First-principles data

Crystal	Space group	Case	Theory	Remark	Result
tetragonal BaCu₂O₂ (barium copper oxide)	I4₁/amd, no. 141	under uniaxial strain of +3% in the [001] direction	optB88-vdW	-	energy relative to the unstrained structure 4.895 meV/atom; uniaxial stress (+ tensile, − compressive) 3.054 GPa
monoclinic La₂TaNbO₈ (lanthanum tantalum niobium oxide)	P2, no. 3	shear strain of +1.5% between the [100] and [010] directions	MACE-MPA-0 (machine-learned potential)	-	energy relative to the unstrained structure 0.502 meV/atom; shearing stress 0.761 GPa
tetragonal UCoP₂ (uranium cobalt phosphide)	P4/nmm, no. 129	+3% [001] uniaxial strain, lateral dimensions fixed	HSE06	doubtful	energy relative to the unstrained structure 10.36 meV/atom; uniaxial stress (+ tensile, − compressive) 6.730 GPa
monoclinic Ta-W compound TaW₇	C2/m, no. 12	under uniaxial strain of +1.6% in the [100] direction	GFN1-xTB (tight binding)	-	energy relative to the unstrained structure 6.288 meV/atom; uniaxial stress (+ tensile, − compressive) 7.260 GPa
SbSe2	C2/m	+3% biaxial strain in the (001) plane	rev-vdW-DF2	-	energy relative to the unstrained structure 6.671 meV/atom; mean in-plane normal stress in the tension-positive convention 1.211 GPa
Ge2SiN4	I-42d	+2% uniaxial strain along [001], other dimensions held	PBEsol	doubtful: two programs disagree under PBEsol	energy relative to the unstrained structure 3.972 meV/atom
monoclinic MnAlB (manganese aluminum boride)	C2/m, no. 12	(001)-plane biaxial strain: +2.4%	PET-OMat-S (machine-learned potential)	-	energy relative to the unstrained structure 9.673 meV/atom; mean in-plane normal stress in the tension-positive convention 5.994 GPa
orthorhombic In₂Ga₃As₅ (indium gallium arsenide)	Imm2, no. 44	(001)-plane biaxial strain: +3%	PBEsol	-	energy relative to the unstrained structure 11.82 meV/atom; mean in-plane normal stress in the tension-positive convention 2.522 GPa
orthorhombic AlIn₄P₄Sb	Imm2, no. 44	+3% equibiaxial strain in (001), other strain components zero	GFN1-xTB (tight binding)	-	energy relative to the unstrained structure 19.80 meV/atom; mean in-plane normal stress in the tension-positive convention 3.739 GPa
cubic Ti-Rh compound TiRh₇	Fm-3m, no. 225	(110)-plane biaxial strain: +1%	SevenNet-l3i5 (machine-learned potential)	-	energy relative to the unstrained structure 3.627 meV/atom; mean in-plane normal stress in the tension-positive convention 4.014 GPa
Ca2Nb2SnGe	Cmcm	+1% uniaxial strain along [010]	SevenNet-l3i5 (machine-learned potential)	-	energy relative to the unstrained structure 0.484 meV/atom; uniaxial stress (+ tensile, − compressive) 0.648 GPa
Sr4Ag3Sn	Pmm2	+3% biaxial strain in the (001) plane, other dimensions held	r²SCAN	doubtful	energy relative to the unstrained structure 11.76 meV/atom
orthorhombic C₂H₄S₂	Pna2₁, no. 33	shear strain of +1.5% between the [010] and [100] directions	PET-OMAD-S+D3(BJ) (machine-learned potential)	doubtful: it relaxed to a cell whose proportions differ from the given one's by over 8%	energy relative to the unstrained structure 0.200 meV/atom; shearing stress 0.029 GPa
monoclinic Pb₃Se₄Sn₃Te₂	C2/m, no. 12	shear strain of +6.75% between the [010] and [001] directions	PBEsol	-	energy relative to the unstrained structure 6.749 meV/atom; shearing stress 1.066 GPa
tetragonal Hf₂Ge (hafnium germanide)	I4/mcm, no. 140	under uniaxial strain of +1% in the [001] direction	PBEsol	-	energy relative to the unstrained structure 1.357 meV/atom; uniaxial stress (+ tensile, − compressive) 2.329 GPa
orthorhombic Mo-W-Pt-Cu compound Mo₂WPt₆Cu₃	Cmmm, no. 65	(001)-plane biaxial strain: +1%	EAM (force field)	-	energy relative to the unstrained structure 0.918 meV/atom; mean in-plane normal stress in the tension-positive convention 0.960 GPa
monoclinic CSi₇Sn₄	Pm, no. 6	(010)-plane biaxial strain: -2%	PET-OMAD-S (machine-learned potential)	-	energy relative to the unstrained structure 7.385 meV/atom; mean in-plane normal stress in the tension-positive convention -2.690 GPa
W3MoCu2Al10	P4/mmm	-1% biaxial strain in the (001) plane	r²SCAN	-	energy relative to the unstrained structure 3.774 meV/atom; mean in-plane normal stress in the tension-positive convention -4.137 GPa
MoReSe₄ (molybdenum rhenium selenide)	-	2D sheet, uniaxial ε = -0.5% along the shortest lattice translation	PET-OMat-S (machine-learned potential)	-	energy relative to the unstrained structure 0.227 meV/atom; uniaxial membrane stress (negative in compression) -0.388 N/m
ScHfTaO6	P-31c	-2.25% biaxial strain in the (0001) plane, other dimensions held	r²SCAN	-	energy relative to the unstrained structure 22.33 meV/atom; mean in-plane normal stress in the tension-positive convention -13.31 GPa
C3H6N8	P-1	+2% biaxial strain in the (001) plane, other dimensions held	r2SCAN+D4	-	energy relative to the unstrained structure 0.992 meV/atom; mean in-plane normal stress in the tension-positive convention 0.869 GPa
cubic W-Ni compound WNi₇	Fm-3m, no. 225	under uniaxial strain of +0.8% in the [111] direction	SevenNet-l3i5 (machine-learned potential)	-	energy relative to the unstrained structure 0.729 meV/atom; uniaxial stress (+ tensile, − compressive) 2.593 GPa
orthorhombic Ta-W compound TaW₃	Immm, no. 71	(100)-plane biaxial strain: -3%	PET-OMAD-S (machine-learned potential)	-	energy relative to the unstrained structure 38.14 meV/atom; mean in-plane normal stress in the tension-positive convention -13.48 GPa
vysotskite (PdS)	-	under uniaxial strain of +1.2% in the [100] direction	SevenNet-l3i5 (machine-learned potential)	-	energy relative to the unstrained structure 0.478 meV/atom; uniaxial stress (+ tensile, − compressive) 0.728 GPa